Simulation summary

rev-vdW-DF2 predicts that CH2CHCCH* → CH2CHCC* + H* on Mo(111) has a transition-state C–H bond length for the bond being broken of 1.46 Å, an abs(ν_imag) at the TS, rigid slab of 920 1/cm, a Bader charge on the adsorbate in the transition state (net) of -1.85 e and a ZPE difference between transition state and initial state of -0.12 eV.
rev-vdW-DF2 predicts that CCHCCHCH(C)O* → CCHCCCH(C)O* + H* on Ru(10-15) has a transition-state C–H bond length for the bond being broken of 1.57 Å, an abs(ν_imag) at the TS, rigid slab of 861 1/cm, a Bader charge on the adsorbate in the transition state (net) of -1.89 e and a ZPE difference between transition state and initial state of -0.20 eV.
rev-vdW-DF2 gives CH3CH2I* → CH2CH2I* + H* on Rh(111) (remark: a reactant or product has no intact minimum; further bonds break past the saddle) a transition-state C–H bond length for the bond being broken of 1.20 Å, an abs(ν_imag) at the TS, rigid slab of 97 1/cm, a Bader charge on the adsorbate in the transition state (net) of 0.13 e and a ZPE difference between transition state and initial state of -0.12 eV.
rev-vdW-DF2 gives the surface reaction Ir(CH2CHCH2)* + O* ⟶ Ir(CH2CCH2)* + OH* on the Ir(111) slab a transition-state C–H bond length for the bond being broken of 1.33 Å, a length of the forming H-O bond in the transition state of 1.33 Å, an abs(ν_imag) at the TS, rigid slab of 1385 1/cm, a Bader charge on the adsorbate in the transition state (net) of -0.70 e and a ZPE difference between transition state and initial state of -0.20 eV.
rev-vdW-DF2 gives the surface reaction CH2* + O* ⟶ CH* + OH* on the Ni(111) slab a transition-state C–H bond length for the bond being broken of 1.42 Å, a length of the forming H-O bond in the transition state of 1.33 Å, an abs(ν_imag) at the TS, rigid slab of 1570 1/cm, a Bader charge on the adsorbate in the transition state (net) of -1.08 e and a ZPE difference between transition state and initial state of -0.12 eV.